Computed values

WRe2Al [Fm-3m, No. 225] by r²SCAN, from the Fermi surface => mean plasma frequency 5.48 eV
Ca3As2O6 [P-1, No. 2] by DFT (r2SCAN) => calculated least direct gap 3.90 eV
HgGe3Si4As2 [P-3m1, No. 164] by r²SCAN+rVV10 => formation energy 0.02 eV per atom
CdTiSnSe4Br2 [P3m1, No. 156] by hybrid DFT (HSE06) => calculated least direct gap 1.00 eV